Task: estimate the rVV10 result for a neutral Nb-on-Ru antisite defect in Nb6RuIn (Pm-3) (32 atoms/cell).
Answer: electronic density of states near the Fermi level (within about 0.4 eV) 0.774 states/eV per atom

Task: estimate the hybrid DFT (HSE06) result for LaTi7Ni4 (Cm) (pair in the close arrangement).
Answer: electronic density of states near the Fermi level (within about 0.4 eV) 0.739 states/eV per atom

Task: estimate the MS-B86bl result for a Ta atom occupying a Cr lattice site in Cr3Ir (Pm-3n) (1 in every 24 substituted).
Answer: electronic density of states near the Fermi level (within about 0.4 eV) 1.321 states/eV per atom

Q: What does TPSS give for LaScCu4 (P6/mmm)?
A: The electronic density of states near the Fermi level (within about 0.4 eV) is 0.708 states/eV per atom.

Q: What does HISS give for Ag2CuSnSe4 (I-42m)?
A: The electronic density of states near the Fermi level (within about 0.4 eV) is 0.423 states/eV per atom.

Task: estimate the r²SCAN+rVV10 result for a Fe atom occupying a Co lattice site in NbRuCoAg (Pmmm) (1 in every 8 substituted).
Answer: electronic density of states near the Fermi level (within about 0.4 eV) 0.557 states/eV per atom, spin polarization ratio near the Fermi energy -20.56 %, total spin moment per cell 9.2 Bohr magnetons and max. atomic spin moment ms 2.613 Bohr magnetons

Task: estimate the HISS result for Zr2MoB6 (P6/mmm).
Answer: electronic density of states near the Fermi level (within about 0.4 eV) 0.212 states/eV per atom

Task: estimate the DFT (PBEsol) result for a neutral N-site vacancy (next to 1 Hf and 5 Ti) in HfTi2N3 (P4/nmm) (48 atoms/cell).
Answer: electronic density of states near the Fermi level (within about 0.4 eV) 0.398 states/eV per atom

Task: estimate the hybrid DFT (HSE06) result for a neutral Au-on-Ge antisite defect in CaAu2GaGe (P4/nmm) (30 atoms/cell).
Answer: electronic density of states near the Fermi level (within about 0.4 eV) 0.349 states/eV per atom

Q: What does DFT (PBEsol) give for NiAgAl2 (P4/mmm)?
A: The electronic density of states near the Fermi level (within about 0.4 eV) is 0.274 states/eV per atom.

Q: What does DFT (PBEsol) give for La4PtSeTeS (Imma)?
A: The electronic density of states near the Fermi level (within about 0.4 eV) is 0.673 states/eV per atom and the mixing enthalpy with respect to Imma La4PtSeS2 and Imma La4PtSeTe2 is 66.81 meV atom⁻¹.

Task: estimate the DFT (PBEsol) result for an Au atom occupying a Pt lattice site in YPtCuGa2 (P4/nmm) (1 in every 6 substituted) (remark: doubtful: it relaxed to a cell whose proportions differ from the given one's by over 8%).
Answer: electronic density of states near the Fermi level (within about 0.4 eV) 0.482 states/eV per atom